## Sr3Cd2Sn2 [Immm]
AM05 results
density of states within about 0.2 eV of the Fermi energy: 0.507 states/eV per atom